- tetragonal iron cobalt hafnium silicide FeCoHfSi2 [I-4m2]: DFT (PBEsol) DOS near EF (about ±0.4 eV) 0.569 states/eV per atom
- rhombohedral intermetallic MnRuFeAl [R3m]: HISS DOS near EF (about ±0.4 eV) 0.269 states/eV per atom, near-EF spin polarization -10.95 %, largest single-site spin moment (m_max) 3.983 Bohr magnetons
- NbMoSe4 [Pmma]: optB88-vdW mean atomic volume 22 Å³/atom
- tetragonal intermetallic CoNiCu3Al5 [P4mm], (110) slab, 4.1 Å film: hybrid DFT (HSE06) DOS near EF (about ±0.2 eV) 0.280 states/eV per atom, largest single-site spin moment (m_max) 1.845 Bohr magnetons